First-principles data

Task: estimate the PBEsol result for NiAlSi in #216.
Answer: resistivity at 300 K 6.5 μΩ cm

Q: What does AMSET (r2SCAN's bands fitted to HSE06's, with spin-orbit coupling) give for PZT 25/75 in #107 (temperature: 300, bands: hse06, carriers: holes, doping: 19)?
A: The mobility of holes at 300 K by AMSET is 36 cm²/(V s), the mobility of holes at 300 K by AMSET along the second-best axis is 43 cm²/(V s), the share of polar phonons in the pure crystal's scattering of holes at 300 K is 77 %, the rate at which polar phonons scatter holes in the pure crystal at 300 K is 62.2 per ps, the mobility with 10¹⁹ holes per cm³ at 300 K by AMSET is 68 cm²/(V s) and the conductivity with 10¹⁹ holes per cm³ at 300 K by AMSET is 108 S/cm.

Q: What does r²SCAN give for Ag6ZnGa in #225?
A: The volume is 16.7 Å³ per atom.

Task: estimate the HSE06 result for LiScCu2Sb2 in #115.
Answer: calculated band gap 0.00 eV

Q: What does PBEsol give for Cd8Si25C25 in #156 (wavelength: 450, thickness: 10)?
A: The yellowness b* is 37, the chroma C* is 37, the share of sunlight that a flat surface absorbs is 54 %, the transmittance of daylight through a film 10 nm thick is 58 %, the width of the hyperbolic range of photon energy is 0.24 eV and the contrast of the reflectance between polarisations at 450 nm is 2 points.

Q: What does the learned potential PET-MAD, at its own relaxed structure and not DFT's give for NaLa2Zn5I2 in #166?
A: The volume in a learned potential, at its own relaxed structure is 24.56 Å³ per atom, the formation energy in a learned potential, at its own relaxed structures is -0.770 eV per atom and the energy above rivals in a learned potential, at its own relaxed structures is 46 meV per atom.

Task: estimate the r2SCAN+rVV10 result for ZrO(C4O4) in #83.
Answer: calculated band gap 2.74 eV

Task: estimate the r²SCAN result for fluorite-type PtGa2 in Fm-3m.
Answer: width of the hyperbolic range of photon energy 0.00 eV, chroma C* 32, lightness L* 89, redness a* -3, yellowness b* 32 and least plasma energy over polarisations 8.47 eV